- α-cristobalite SiO2(101) with 4.9 F per nm², etch step (*O)SiF3 + CF2(g) → SiF3-CF2-*O (CF2 inserting into the Si-O back bond; once the site has reacted with 2 HF), 1.63 nm² cell: HSE06-D3(BJ)//r2SCAN+rVV10 with a CCSD(T) cluster correction (remark: r2SCAN+rVV10 missed its lab check on barriers) E_act (adsorbed reactants → TS) 1.31 eV, relative TS energy (separated reactants = 0) 0.88 eV, ΔE‡_rev 1.51 eV
- Si(100)-(2×1), with one H on each dimer atom, carrying the product of MoO2Br2 → MoOBr2(H)* + O* (with what it took from the surface in brackets), reaction MoHOBr2* + H2 → MoH2Br2(OH)*, 1.18 nm² supercell: r2SCAN+rVV10 (remark: not checked against measurements; a higher saddle may lie on the way) surface reaction barrier starting from the adsorbed state 1.44 eV, E_TS − E(separated reactants) 1.39 eV
- Si0.5Ge0.5(100)-(2×1), with one H on each dimer atom, reaction Si-H* + GeH4 → Si-GeH3* + H2, 1.22 nm² cell: HSE06-D3(BJ)//r2SCAN+rVV10 (remark: r2SCAN+rVV10 missed its lab check on barriers; one random arrangement of the alloy; other bonds change too) surface reaction barrier starting from the adsorbed state 2.27 eV, E_TS − E(separated reactants) 1.95 eV
- a-Si3N4 slab terminated by NH2 (4.3 nm⁻²) and NH (4.3 nm⁻²), reaction Si(nBu)(OH)3 → C4H11O3Si* + H* (by O-H scission, opening one of the surface's Si-N bonds; Si(nBu)(OH)3 = butyltrihydroxysilane), 1.16 nm² supercell: HSE06-D3(BJ)//r2SCAN+rVV10 (remark: r2SCAN+rVV10 missed its lab check on barriers; crowded by its periodic images; its edge-sharing tetrahedra may be unusually reactive; one patch of a glass that a learned potential made; the slab has a lower form) surface reaction barrier starting from the adsorbed state 1.03 eV, E_TS − E(separated reactants) -0.51 eV